PBE0 gives HfSiC2 (P6_3mc, No. 186) a computed minimum vertical band gap of 2.506 eV. PBEsol gives Hf3Nb2Mo3N8 (Pm, No. 6) ([100] axis strained uniaxially by +1.5%) a volume per atom of 10.8 Å3/atom. PBE predicts that w-BAs has a formation energy per atom of -0.01 eV atom⁻¹. LDA predicts that MgSnS2 (P4/nmm, No. 129) (under 2 GPa pressure) has a hole eff. mass (directional harmonic avg.) of 0.886 m_0. PBEsol predicts that Co2NiSi6 (Fmmm, No. 69) has a volume per atom of 12.6 Å3/atom. PET-OMat-S (machine-learned potential) gives MgZnO2 (R3m, No. 160) (under biaxial strain of -1.2% in the (0001) plane) a volume per atom of 12.1 Å3/atom. PET-MAD-S 1.6 (machine-learned potential) gives CoNiSi4 (P4/mmm, No. 123) (under biaxial strain of +2% in the (001) plane, other dimensions fixed) an E(ε) − E(0) of 10.65 meV atom⁻¹ and a mean in-plane normal stress in the tension-positive convention of 6.492 GPa. PBE gives Ge2SeTe (R-3m, No. 166) a volume per atom of 25.2 Å3/atom. PET-OMat-S (machine-learned potential) gives GeSiO4 (I4_1md, No. 109) ([001] axis strained uniaxially by +0.75%) an E(ε) − E(0) of 0.708 meV atom⁻¹ and a uniaxial stress σ (positive in tension) of 3.380 GPa. PBE+U predicts that FeOs2VO8 (Cmcm, No. 63) has a lattice parameter a of 5.772 angstrom, a cell length b of 13.75 angstrom and a c-axis lattice parameter of 6.564 angstrom. revPBE predicts that a freestanding sheet of ZrS2 has an ionization potential (IP) of 6.44 eV. Measurements on SrS (Fm-3m) find a zone-centre TO phonon of 185 cm⁻¹. PET-OMat-S (machine-learned potential) predicts that rock-salt SrS (Fm-3m, No. 225) (remark: without LO-TO splitting) has a maximum zone-center phonon frequency (no LO-TO splitting) of 172 1/cm.